PBE gives CoTe₂Zn (R3m, no. 160) a net spin moment of 0.43 μB per atom.